DFT-r2SCAN predicts that RbTlSe in #160 has an E_f of -0.87 eV/atom.

AM05 gives RuRh2Al3 in #123 an E_f of -0.97 eV/atom.

DFT-r2SCAN gives diyttrium carbide electride in #166 an E_f of -0.48 eV/atom.

DFT-r2SCAN predicts that Zr4NiCu in #123 has an E_f of -0.20 eV/atom.

In experiments on CdSiAs2 (I-42d), the formation enthalpy is -74.5 kJ/mol. DFT-HSE06 predicts that CdSiAs2 in P-4m2 (remark: doubtful: it includes the strain energy of another functional's geometry) has an E_f of -0.10 eV/atom.

DFT-PBEsol predicts that TiTaAl6 in #123 has an E_f of -0.37 eV/atom.

DFT-HSE06 predicts that Cs2AgRhCl6 in P-3m1 (remark: doubtful: it includes the strain energy of another functional's geometry) has an E_f of -1.35 eV/atom.

DFT (LDA) predicts that PdGa2 in Fm-3m has an E_f of -0.49 eV/atom.

DFT-PBEsol predicts that Hf4V3MoGa4 in #121 has an E_f of -0.39 eV/atom.

WC predicts that BaPbS2 in #6 has an E_f of -1.34 eV/atom.

DFT-HSE06 predicts that HfTaW2Mo4 in #123 (remark: doubtful: it includes the strain energy of another functional's geometry) has an E_f of -0.07 eV/atom.

SOGGA predicts that SrAuAl3 in #107 has an E_f of -0.46 eV/atom.

DFT-HSE06 predicts that SnWO5 in #8 (remark: doubtful: it includes the strain energy of another functional's geometry) has an E_f of -1.79 eV/atom.

DFT-r2SCAN predicts that ordered MoAs0.5P0.5 in #26 has an E_f of -0.42 eV/atom.

DFT (LDA) predicts that Al2SSe2 in #9 has an E_f of -0.96 eV/atom.

PET-OMat-S (machine-learned potential) predicts that Na2YLiI5Br in P1 has an E_f of -1.51 eV/atom.

DFT-r2SCAN gives orthorhombic MgGeN2 in Pna21 an E_f of -0.73 eV/atom.

RPA@r2SCAN gives Sr2AlVO6 in #225 (remark: doubtful: it includes the strain energy of another functional's geometry) an E_f of -3.08 eV/atom.

DFT-PBEsol predicts that SrZn2Ga3 in #191 has an E_f of -0.27 eV/atom.

Measurements on ZnS (phase not stated) find a formation enthalpy of -206 kJ/mol (298 K). DFT-PBEsol predicts that zinc sulfide in #136 has an E_f of -0.78 eV/atom.

vdW-DF3-opt2 predicts that Ti4Pt4In2BiSb in #82 has an E_f of -0.66 eV/atom.

DFT (LDA) predicts that Y3Co2Ga in #123 (remark: doubtful: it includes the strain energy of another functional's geometry) has an E_f of -0.28 eV/atom.

optB88-vdW predicts that ordered PtGeTe0.5S0.5 in #4 has an E_f of -0.47 eV/atom.

AM05 predicts that Zr2TiCu in #123 has an E_f of -0.07 eV/atom.